Computed values

- Hf3Sc3Au8 (Amm2): vdW-DF-cx density of states N(E) averaged over approximately EF ± 0.4 eV 0.717 states/eV per atom
- Mo2GaC MAX phase (P63/mmc), Zn substituting for Ga, 1 in 8: HSE06 hybrid DFT density of states N(E) averaged over approximately EF ± 0.4 eV 0.422 states/eV per atom
- MgPt5As (P4/mmm), Sb substituting for As, 1 in 4: WC density of states N(E) averaged over approximately EF ± 0.4 eV 0.453 states/eV per atom
- Nb4AlSiC2 (P-6m2), In substituting for Si, 1 in 4: r2SCAN meta-GGA density of states N(E) averaged over approximately EF ± 0.4 eV 0.386 states/eV per atom
- CaPtPdGa2 (I-4m2): BEEF-vdW density of states N(E) averaged over approximately EF ± 0.4 eV 0.492 states/eV per atom
- CaFe2Al3 (Cmcm), neutral Al vacancy (7-fold site), supercell of 24 atoms: HSE06 hybrid DFT density of states N(E) averaged over approximately EF ± 0.4 eV 0.326 states/eV per atom, spin polarisation of the electronic states near the Fermi level -4.47 %, net spin magnetic moment per cell 19.46 Bohr magnetons, largest on-site spin moment 2.796 Bohr magnetons
- Ca4PdAu2Ag (R-3m), neutral Pd vacancy, 32-atom cell: r2SCAN meta-GGA density of states N(E) averaged over approximately EF ± 0.4 eV 0.569 states/eV per atom
- MgSc2Au4In (R-3m), neutral antisite In on the Au sublattice (next to 6 Au, 1 In, 3 Mg and 4 Sc), supercell of 32 atoms: r2SCAN meta-GGA density of states N(E) averaged over approximately EF ± 0.4 eV 0.433 states/eV per atom